compound & space group & functional & result \\
\hline
SrSi7P10 & P1 & DFT (r2SCAN) & magnetic moment per atom 0.0 μ_B/atom \\
MgZnSn₂As₄ & I4̄ & HSEsol & atomic volume 26 Å³/atom \\
Ti₂WO₆ (111̄) & P3̄1m & r2SCAN+U+rVV10 & surface energy σ 1.3 J m⁻² \\
Pt2Mo-type MoNi2 & Immm & DFT-PBEsol & atomic volume 12 Å³/atom \\
LuPdAl & Imma & DFT (r2SCAN) & minimum swap energy ΔE_swap over pairs of unlike atoms 0.32 eV \\
Mo3Zn2N & P4132 & DFT (r2SCAN) & E_f -0.2 eV/atom \\
Ca₄PtZn₃ & Pmm2 & DFT (r2SCAN) & K0 40 GPa \\
Ta₆CN₂ (202̄1) & P3̄1m & DFT (r2SCAN) & electron work function 3.5 eV \\